DFT results

barium titanium selenide (BaTiSe3) (P63/mmc) was studied in DFT (LDA) (remark: doubtful), where its density of states within about 0.2 eV of the Fermi level equals 0.376 states/eV per atom.

Within rev-vdW-DF2, FeGa2S4 (P-3m1) (spins alternating (0001) planes) is found to have a net moment of 0.0 μB per atom.